Calculated properties

CoSc2IrO8 (Cmmm) by r2SCAN+U => Co 3d orbital occupancy per atom 6.8, EF-referenced center of mass of the occupied Co 3d partial DOS -5.04 eV, Sc 3d orbital occupancy per atom 1.1, EF-referenced center of mass of the occupied Sc 3d partial DOS -3.31 eV, Ir 5d orbital occupancy per atom 5.9, EF-referenced center of mass of the occupied Ir 5d partial DOS -5.60 eV
F6 Hg1 K2 Pb1 (P4mm) by r2SCAN shifted to the HSE06 gap => refractive index n (λ → ∞) 1.60, electronic contribution to the dielectric constant 2.55, RI at 589 nm 1.63, optical birefringence (λ → ∞) 0.006, birefringence at a wavelength of 589 nm 0.011, Abbe coefficient 25